First-principles data

Formula & Functional & High-frequency dielectric constant ε$_∞$ (r2SCAN) \\
\hline
sulvanite-type copper tantalum selenide & DFT (r2SCAN) & 6.56 \\